crystal	system	functional	remark	result
amorphous In-Ga-Zn oxide (In:Ga:Zn = 1:4:1)	Ga atom (bonded to 4 O at 1.80 to 1.88 Å), defect-free, quenched sample 2	LAK on r²SCAN geometries	such values missed their lab check; a learned potential made the glass; the sign means little, as η is near 1	⁷¹Ga NMR quadrupolar coupling parameter C_Q 14.2 MHz
a-InGaO (In:Ga = 1:1)	Ga atom (neighbours O at 1.84, 1.88, 1.91 and 1.93 Å; nearest metal Ga at 2.95 Å; 2.35 Å from the defect) at an O vacancy (charge +2; the missing O was bonded to 1 In and 2 Ga; nearest metals Ga at 2.3 Å, Ga at 2.3 Å, Ga at 2.6 Å, Ga at 2.8 Å and In at 3.1 Å)	HSE06 on r²SCAN geometries	such values missed their lab check; a learned potential made the glass	⁷¹Ga NMR quadrupolar coupling parameter C_Q 25.8 MHz; quadrupole asymmetry parameter η 0.28
amorphous InGaZnO4 (a-InGaZnO4)	Ga atom (bonded to 5 O at 1.90 to 2.11 Å), defect-free, quenched sample 4	r²SCAN with semicore states	such values missed their lab check; a learned potential made the glass	⁷¹Ga NMR quadrupolar coupling parameter C_Q -11.2 MHz
amorphous 2:1:1 indium-gallium-zinc oxide	Ga atom (bonded to 4 O; 2.84 Å from the defect) at an O vacancy (charge 0; the missing O was bonded to 2 In and 1 Ga; nearest metals In at 1.6 Å, In at 1.8 Å, In at 2.7 Å, Ga at 2.8 Å and Ga at 3.4 Å)	LAK on r²SCAN geometries	such values missed their lab check; a learned potential made the glass	⁷¹Ga NMR quadrupolar coupling parameter C_Q 31.5 MHz
amorphous 1:3:2 indium-gallium-zinc oxide	Ga atom (bonded to 5 O; to 4 O without the defect; 2.54 Å from the defect) at interstitial H (charge +1; as a hydroxyl; nearest metals Ga at 2.5 Å, Zn at 2.7 Å, In at 2.8 Å, Ga at 3.4 Å and Ga at 3.4 Å)	r²SCAN	such values missed their lab check; a learned potential made the glass	⁷¹Ga NMR quadrupolar coupling parameter C_Q -5.3 MHz; quadrupole asymmetry parameter η 0.70
a-GaZnO (Ga:Zn = 5:1)	Ga atom (bonded to 5 O at 1.89 to 1.95 Å), defect-free, quenched sample 1	r²SCAN	such values missed their lab check; a learned potential made the glass	⁷¹Ga NMR quadrupolar coupling parameter C_Q 15.5 MHz; quadrupole asymmetry parameter η 0.31
amorphous 1:3:6 indium-gallium-zinc oxide	Ga atom (bonded to 4 O; 3.72 Å from the defect) at an O vacancy holding two H (charge 0; as two H on metals; the missing O was bonded to 1 In, 1 Ga and 1 Zn; nearest metals Ga at 2.2 Å, Zn at 2.2 Å, In at 2.3 Å, Zn at 3.3 Å and Zn at 3.5 Å)	r²SCAN	such values missed their lab check; a learned potential made the glass	⁷¹Ga NMR quadrupolar coupling parameter C_Q -17.3 MHz; quadrupole asymmetry parameter η 0.68
amorphous In-Ga oxide (In:Ga = 1:5)	Ga atom (bonded to 4 O at 1.82 to 1.87 Å) (the lower in coupling of 2 such), defect-free, quenched sample 2	r²SCAN with semicore states	such values missed their lab check; a learned potential made the glass	⁷¹Ga NMR quadrupolar coupling parameter C_Q 14.0 MHz
a-InGaO (In:Ga = 1:2)	Ga atom (neighbours O at 1.83, 1.87 and 1.88 Å; H at 1.59 Å; nearest metal In at 2.86 Å; 1.59 Å from the defect) at an O vacancy holding two H (charge +2; as one H on metal and a hydroxyl; the missing O was bonded to 1 In and 2 Ga; nearest metals Ga at 1.8 Å, In at 2.1 Å, Ga at 2.2 Å, In at 3.3 Å and Ga at 3.6 Å)	r²SCAN	such values missed their lab check; a learned potential made the glass; the structure isn't a minimum in HSE06	⁷¹Ga NMR quadrupolar coupling parameter C_Q -19.6 MHz; quadrupole asymmetry parameter η 0.44
amorphous Ga2O3	Ga atom (neighbours O at 1.86, 1.87, 1.88 and 1.90 Å; nearest metal Ga at 2.89 Å; 2.11 Å from the defect) at an O vacancy (charge +2; the missing O was bonded to 3 Ga; nearest metals Ga at 1.9 Å, Ga at 2.0 Å, Ga at 2.1 Å, Ga at 2.7 Å and Ga at 2.9 Å)	LAK on r²SCAN geometries	such values missed their lab check; a learned potential made the glass	⁷¹Ga NMR quadrupolar coupling parameter C_Q -16.8 MHz; quadrupole asymmetry parameter η 0.78
amorphous In-Ga-Zn oxide (In:Ga:Zn = 2:2:1)	Ga atom (bonded to 5 O at 1.87 to 2.12 Å), defect-free, quenched sample 6	r²SCAN	such values missed their lab check; a learned potential made the glass	⁷¹Ga NMR quadrupolar coupling parameter C_Q 16.1 MHz; quadrupole asymmetry parameter η 0.83
amorphous In-Ga-Zn oxide (In:Ga:Zn = 1:1:2)	Ga atom (bonded to 4 O; 2.87 Å from the defect) at interstitial H (charge -1; as H on metal; nearest metals Zn at 1.7 Å, In at 1.9 Å, Zn at 2.7 Å, Ga at 2.9 Å and Zn at 3.4 Å)	HSE06 on r²SCAN geometries	such values missed their lab check; a learned potential made the glass; usually not the lowest form at this charge; includes a lasting rearrangement of the glass	⁷¹Ga NMR quadrupolar coupling parameter C_Q 14.7 MHz
amorphous 3:1:2 indium-gallium-zinc oxide	Ga atom (bonded to 5 O; 3.18 Å from the defect) at an O vacancy holding two H (charge +2; as one H on metal and a hydroxyl; the missing O was bonded to 2 In and 1 Ga; nearest metals In at 2.1 Å, In at 2.4 Å, Ga at 2.4 Å, Ga at 3.2 Å and Zn at 3.5 Å)	LAK on r²SCAN geometries	such values missed their lab check; a learned potential made the glass	⁷¹Ga NMR quadrupolar coupling parameter C_Q -19.4 MHz
amorphous In-Ga-Zn oxide (In:Ga:Zn = 4:2:3)	Ga atom (bonded to 5 O; 3.45 Å from the defect) at an O vacancy holding two H (charge +2; as one H on metal and a hydroxyl; the missing O was bonded to 3 In; nearest metals In at 2.0 Å, In at 2.2 Å, In at 2.2 Å, Ga at 3.0 Å and Zn at 3.1 Å)	HSE06 on r²SCAN geometries	such values missed their lab check; a learned potential made the glass	⁷¹Ga NMR quadrupolar coupling parameter C_Q -9.0 MHz
a-GaZnO (Ga:Zn = 1:1)	Ga atom (bonded to 5 O; 3.85 Å from the defect) at an O vacancy holding two H (charge +2; as one H on metal and a hydroxyl; the missing O was bonded to 2 Ga and 2 Zn; nearest metals Ga at 1.8 Å, Zn at 2.6 Å, Zn at 2.9 Å, Ga at 3.0 Å and Zn at 3.1 Å)	r²SCAN	such values missed their lab check; a learned potential made the glass; the sign means little, as η is near 1	⁷¹Ga NMR quadrupolar coupling parameter C_Q 9.4 MHz; quadrupole asymmetry parameter η 0.99
a-InGaO (In:Ga = 3:1)	Ga atom (bonded to 4 O at 1.84 to 1.87 Å), defect-free, quenched sample 3	LAK on r²SCAN geometries	such values missed their lab check; a learned potential made the glass	⁷¹Ga NMR quadrupolar coupling parameter C_Q 11.2 MHz
amorphous In-Ga-Zn oxide (In:Ga:Zn = 2:1:2)	Ga atom (bonded to 4 O; 2.29 Å from the defect) at interstitial H (charge +1; as a hydroxyl; nearest metals Ga at 2.3 Å, Ga at 2.5 Å, Zn at 2.7 Å, Ga at 3.3 Å and In at 3.3 Å)	LAK on r²SCAN geometries	such values missed their lab check; a learned potential made the glass; includes a lasting rearrangement of the glass	⁷¹Ga NMR quadrupolar coupling parameter C_Q 20.7 MHz
amorphous 4:1:1 indium-gallium-zinc oxide	Ga atom (bonded to 5 O; 3.84 Å from the defect) at an O vacancy holding two H (charge 0; as two H on metals; the missing O was bonded to 2 In, 1 Ga and 1 Zn; nearest metals Ga at 2.0 Å, In at 2.4 Å, Zn at 2.4 Å, In at 2.5 Å and In at 3.2 Å)	LAK on r²SCAN geometries	such values missed their lab check; a learned potential made the glass	⁷¹Ga NMR quadrupolar coupling parameter C_Q -16.7 MHz
a-GaZnO (Ga:Zn = 1:2)	Ga atom (bonded to 4 O at 1.83 to 1.86 Å), defect-free, quenched sample 1	r²SCAN	such values missed their lab check; a learned potential made the glass	⁷¹Ga NMR quadrupolar coupling parameter C_Q 6.2 MHz; quadrupole asymmetry parameter η 0.60